Simulation summary

Task: estimate the DFT (r2SCAN) result for CdLaCuGa₂ (I4̄m2).
Answer: volume 20.4 Å³/atom

Task: estimate the r²SCAN+rVV10 result for TaAl (Cmmm).
Answer: volume 16.5 Å³/atom

Q: What does SevenNet-0+D3(BJ) (machine-learned potential) give for Al2Se5 (C2/m) (-1% uniaxial strain along [010])?
A: The volume is 24.7 Å³/atom.

Task: estimate the DFT (PBEsol) result for Rb₂Zn₂OSe₂ (C2/m) (ε_[100] = +2%, uniaxial).
Answer: volume 23.7 Å³/atom